{"formula": "otherwise clean Si(001)-2×1", "case": "reaction Si2H5* → SiH2* + SiH3* (decomposition of an adsorbed fragment; the group's SiH3 moves to a surface Si atom that is three or more bonds from its site, and its Si atom bonds to a surface Si atom that is two bonds from its site) at the two atoms of one dimer (Si-Si2H5 and Si-H), 2.36 nm² cell", "xc": "r2SCAN+rVV10", "remark": "other bonds change too", "Si-Si distance at the transition state (a bond that the reaction forms, shorter of two) [Å]": 2.52, "Si-Si distance at the transition state (a bond that the reaction forms, longer of two) [Å]": 2.58, "transition-state interatomic distance of the Si–Si bond broken in the reaction [Å]": 3.06, "lower bound on the TS imaginary frequency [cm⁻¹]": 141}